DFT results

## Zr6N (No. 12), nitrogen-site phosphorus (P_N), 1 in every 4 substituted
DFT-HSE06 results
density of electronic states g(E) within roughly 0.4 eV on either side of the Fermi level: 0.579 states/eV per atom

## SnFe3 (No. 194), tin-site zinc (Zn_Sn), 1 in every 6 substituted
mBEEF results
density of electronic states g(E) within roughly 0.4 eV on either side of the Fermi level: 0.551 states/eV per atom
near-EF spin polarization: -27.61 %
net spin magnetisation per cell: 44.59 μ_B
maximum atom-resolved spin moment: 2.560 μ_B

## ZnRuZr2 (No. 123)
DFT-r2SCAN results
density of electronic states g(E) within roughly 0.4 eV on either side of the Fermi level: 0.493 states/eV per atom

## Hf3Co2Ge4 (No. 12), germanium-site silicon (Si_Ge) (3-fold site), 1 in every 16 substituted
DFT-r2SCAN results
remark: doubtful: the cells may be in different spin or electronic states, so their differences needn't come from the stated change
density of electronic states g(E) within roughly 0.4 eV on either side of the Fermi level: 0.397 states/eV per atom
net spin magnetisation per cell: 6.61 μ_B

## CuIrCa2N (No. 123)
DFT (LDA) results
density of electronic states g(E) within roughly 0.4 eV on either side of the Fermi level: 0.361 states/eV per atom

## CuAs2Se (P3m1), Fe substituting for Cu, 1 in 9
HSE06+D3(BJ) results
density of electronic states g(E) within roughly 0.4 eV on either side of the Fermi level: 0.334 states/eV per atom
near-EF spin polarization: 11.82 %
net spin magnetisation per cell: 3.245 μ_B
maximum atom-resolved spin moment: 3.608 μ_B

## Pt3YAs (No. 107)
N12 results
density of electronic states g(E) within roughly 0.4 eV on either side of the Fermi level: 0.457 states/eV per atom

## Ni3Mn2Ge (No. 166), germanium-site gallium (Ga_Ge), 1 in every 4 substituted
GAM results
density of electronic states g(E) within roughly 0.4 eV on either side of the Fermi level: 0.650 states/eV per atom
near-EF spin polarization: -30.13 %
net spin magnetisation per cell: 36.49 μ_B
maximum atom-resolved spin moment: 3.933 μ_B

## Bi2AgPtO6 (No. 146), neutral nitrogen at an interstitial site (N_i), 30 atoms per supercell
DFT-r2SCAN results
density of electronic states g(E) within roughly 0.4 eV on either side of the Fermi level: 0.289 states/eV per atom

## BaRuO3 (P63mc), F substituting for O, 16.7% F
vdW-DF3-opt2 results
density of electronic states g(E) within roughly 0.4 eV on either side of the Fermi level: 0.535 states/eV per atom

## NbSc19Ge12 (No. 149)
DFT-HSE06 results
remark: doubtful: the average over energy may be far from the value at the Fermi level itself, and can even change the other way
density of electronic states g(E) within roughly 0.4 eV on either side of the Fermi level: 0.448 states/eV per atom

## Al4CuTi (No. 139), neutral copper vacancy defect (Vac_Cu), 24 atoms per supercell
TASK results
density of electronic states g(E) within roughly 0.4 eV on either side of the Fermi level: 0.683 states/eV per atom

## Cu4Y3Si4 (No. 12), copper-site lithium (Li_Cu), 1 in every 12 substituted
DFT-r2SCAN results
density of electronic states g(E) within roughly 0.4 eV on either side of the Fermi level: 0.223 states/eV per atom

## WP2 (C2/m), neutral C interstitial, 36-atom cell
DFT-r2SCAN results
density of electronic states g(E) within roughly 0.4 eV on either side of the Fermi level: 0.272 states/eV per atom

## Hf3Si2 (P4/mbm)
rev-vdW-DF2 results
density of electronic states g(E) within roughly 0.4 eV on either side of the Fermi level: 0.670 states/eV per atom

## AISe (No. 166), indium-site zinc (Zn_In), 1 in every 7 substituted
WC results
density of electronic states g(E) within roughly 0.4 eV on either side of the Fermi level: 0.398 states/eV per atom